{"compound": "Pt6PdNi", "space_group": "P4/mmm, No. 123", "system": "Pd_Pt⁰ (next to 4 Pd and 8 Pt), 32-atom cell, from the pure elements", "method": "PBEsol", "formation energy [eV]": -0.03}